Computed values

CuZnO2 [P4/mmm, #123] by r²SCAN+rVV10 -> density of electronic states g(E) within roughly 0.4 eV on either side of the Fermi level 0.362 states/eV per atom, ZnO–CuO mixing energy (Fm-3m endmembers as reference) 0.588 meV per atom
SnIn2ZnN4 [I-4, #82] by PET-OMat-S+D3(BJ) (machine-learned potential) (remark: without LO-TO splitting) -> highest optical phonon frequency at Γ 602 cm⁻¹
LuHfNO2 [I212121] by PBEsol -> theoretical bandgap energy 2.3 eV
ZnAg2SiO4 [I-42m, #121] by MN15-L -> theoretical minimum direct energy gap 1.193 eV
IrTiZr [Imma, #74] by PET-OMAD-S (machine-learned potential) -> bulk elastic modulus 158 GPa
Al2PtHf6 [P-62m, #189], at 8 GPa by PET-MAD-S 1.6 (machine-learned potential) -> volume 19 Å³ per atom
SnSi [F-43m] by PET-MAD-S 1.6 (machine-learned potential) -> volume 27 Å³ per atom
Li2PdCu9 [P-3m1] by PET-OMat-S (machine-learned potential) -> volume 12 Å³ per atom
In2YRbF6 [R3, #146], at 6 GPa by r²SCAN -> lowest q = 0 optical phonon frequency ν_opt (minus sign if imaginary) 66.46 cm⁻¹
Rh5Nb [Cmmm, #65], -2.4% biaxial strain in the (001) plane by MS1 -> theoretical bandgap energy 0.0 eV
CGe2Si2 [R3m, #160] by PET-OMAD-S (machine-learned potential) -> bulk elastic modulus 99 GPa
IrRuTiMg [Imm2, #44] by PBEsol -> volume 14 Å³ per atom